DFT results

formula	case	theory	remark	segregation energy at the most stable site, relative to a substitutional site in bulk Ru (negative = favorable segregation) [eV]
Sn-doped Σ7 (21-30)[0001] symmetric tilt grain boundary of hcp Ru	solute concentration at the boundary of 1 atom/0.61 nm²	DFT-r2SCAN	this method missed its lab check	-1.57
Co at the Ru(0001)/TiN(001) coincidence interface	solute coverage 1 atom per 1.01 nm², 16:11 coincidence cell, 4.3° rotation, TiN strained 3.1% and -0.2%	DFT-r2SCAN	not checked against measurements; an idealized interface, with no sites tried inside the TiN	-0.95